Computed values

Crystal	Case	Theory	Remark	Result
melt-quenched amorphous Fe₀.₅₄Co₀.₃₄Ta₀.₁₂	-	r²SCAN	a learned potential made the glass	specific heat capacity in the harmonic approximation at 100 K 0.197 J/g·K; specific heat capacity in the harmonic approximation at 150 K 0.261 J/g·K; specific heat capacity in the harmonic approximation at 200 K 0.293 J/g·K; specific heat capacity in the harmonic approximation at 250 K 0.311 J/g·K; specific heat capacity in the harmonic approximation at 300 K 0.321 J/g·K; specific heat capacity in the harmonic approximation at 400 K 0.332 J/g·K
amorphous HfO2	interstitial Cu, mean over sites	HSE	this method missed its lab check; a learned potential made the glass; often inside a band	+2 → +3 charge transition level above the valence band top, atoms fixed in the relaxed structure of charge state +2 -0.62 eV; vertical transition level (+2 → +3), depth below the conduction band minimum 6.20 eV
glassy Si₀.₇₄Sr₀.₂₆Ox	-	r2SCAN+rVV10	a learned potential made the glass	density (d) 2.969 g/cc; elastic modulus 57.656 GPa; mean cationic coordination number ⟨CN⟩ 4.630; bond length averaged over all bonds 1.975 angstrom; energy of formation -3.074 eV/atom
an amorphous solid of 22.0% Ga, 24.0% Sn, 54.0% Te by atoms	-	r2SCAN+rVV10	a learned potential made the glass; this method failed its lab check; its conductivities tend to be low	k_AF (T = 100 K) 0.150 W/(m K); k_AF (T = 150 K) 0.156 W/(m K); k_AF (T = 200 K) 0.159 W/(m K); k_AF (T = 250 K) 0.160 W/(m K); k_AF (T = 400 K) 0.161 W/(m K); k_AF (T = 500 K) 0.162 W/(m K)
melt-quenched amorphous tantalum-carbon (70 at.% Ta and 30 at.% C)	-	r²SCAN	a learned potential made the glass	mass per unit volume 14.8 g/cc
glassy Te₀.₄₉Ge₀.₂₉As₀.₂₂	-	r2SCAN+rVV10	a learned potential made the glass	specific heat capacity in the harmonic approximation at 100 K 0.188 J/g·K; specific heat capacity in the harmonic approximation at 150 K 0.217 J/g·K; specific heat capacity in the harmonic approximation at 200 K 0.230 J/g·K; specific heat capacity in the harmonic approximation at 250 K 0.236 J/g·K; specific heat capacity in the harmonic approximation at 300 K 0.240 J/g·K; specific heat capacity in the harmonic approximation at 400 K 0.244 J/g·K
glassy hafnium scandium silicon oxynitride (Hf₀.₈₂Sc₀.₁₂Si₀.₀₆O₁.₁₈₁N₀.₅₀₆)	-	r²SCAN	a learned potential made the glass	DC dielectric constant 22.723
amorphous Zr60Y40 oxide	-	r2SCAN+rVV10	a learned potential made the glass	clamped-ion relative permittivity 4.39; relative permittivity ε_r (static) 21.8
amorphous La53Al29Sr18 oxynitride with 16% N	-	r2SCAN+rVV10	a learned potential made the glass	specific heat capacity in the harmonic approximation at 500 K 0.445 J/g·K; specific heat capacity in the harmonic approximation at 600 K 0.457 J/g·K
glassy Hf₀.₅₈Ta₀.₃Si₀.₁₂Ox	-	r2SCAN+rVV10	a learned potential made the glass	specific heat capacity in the harmonic approximation at 500 K 0.350 J/g·K; specific heat capacity in the harmonic approximation at 600 K 0.364 J/g·K
amorphous Al39Ta31Ti30 oxide	-	r2SCAN+rVV10	a learned potential made the glass; this method failed its lab check; its conductivities tend to be low	k_AF (T = 600 K) 1.15 W/(m K)
amorphous Zr70Al30 oxide	-	r2SCAN+rVV10	a learned potential made the glass	average Born effective charge of Al 3.02 e; average Born effective charge of O -2.39 e; average Born effective charge of Zr 5.01 e